HSE06 hybrid DFT predicts that N on Si's site near the interface of pseudomorphic Si0.75Ge0.25 on Si(001) (0.3 Å deep on the Si side of interface 1, 4 Si bonds at the site) (remark: one site in one model; this method missed its lab check) has an effective electron correlation energy, U_eff, of the defect in charge state 0 of 0.48 eV.

PBEsol on r2SCAN geometries gives Ti_Nb in a-Ni$_{60}$Nb$_{40}$ (unweighted average over sites) (remark: not checked against measurements; a learned potential made the glass; only 2 sites gave a value) a substitutional defect formation energy (bulk Ti and bulk Nb reservoirs) of -0.37 eV.